## calcium dioxide (space group #15)
an optimally tuned hybrid (PBE-based) results
offset of the lowest direct gap above the band gap, calculated with the optimally tuned hybrid: 0.02 eV
tuned short-range Fock exchange fraction α: 37.6 %
position variance ⟨r²⟩ − ⟨r⟩² of the tuning Wannier function: 1.76 Å²